1. single Ag adatom on unpassivated Ti-terminated TiN(111): transition-state theory on RPBE with rev-vdW-DF2's prefactor (remark: the same calculation in r2SCAN+rVV10 missed its lab check on barriers; the program warned about an electronic state; the slab's magnetism may be an artefact; only a scale, as the barrier is under 3 kT) jump rate per path along the easiest diffusion direction at 25 °C 8.9e+10 s⁻¹, jump rate per path along the easiest diffusion direction at 100 °C 1.5e+11 s⁻¹, jump rate per path along the easiest diffusion direction at 250 °C 2.6e+11 s⁻¹, jump rate per path along the easiest diffusion direction at 400 °C 3.6e+11 s⁻¹
2. zinc-blende-type AlN alloyed with Mg and Hf at cation fractions of 12.5% and 12.5%, respectively, relaxed lattice parameters and positions (zero stress), one Al₃₆Mg₆Hf₆N₄₈ SQS, no configurational averaging: r²SCAN (remark: not checked against measurements) relative energy with respect to the wurtzite phase 51.7 meV per formula unit